DFT results

In4SbSe3 (space group I4/mmm), +1% biaxial strain in the (001) plane, other dimensions held / GGA-PBEsol / calculated bandgap 0.00 eV
BiOI (bismuth oxyiodide), two-dimensional crystal / SCAN / electron affinity 4.80 eV
GaSCl (space group Amm2) / SCAN+rVV10 / calculated lowest direct bandgap 3.062 eV
Cd6BeS3Te4 (space group R3m) / HSE06 / average volume per atom 29.0 Å³ per atom
Cs2H2Te (space group C2/c), +1% biaxial strain in the (010) plane / r²SCAN / total energy per atom referenced to zero strain 0.501 meV/atom / half-trace of the in-plane stress tensor (compression negative) 0.003 GPa
NaCrF6 (space group Fm-3m) / GGA-PBEsol / average volume per atom 16.7 Å³ per atom
Zn2Cd6S7Se (space group P3m1) / HSE06 / calculated bandgap 1.74 eV
Mn7Pb (space group Fm-3m), on the lattice of Mn7Ge / TM / net magnetization 2.95 μB/atom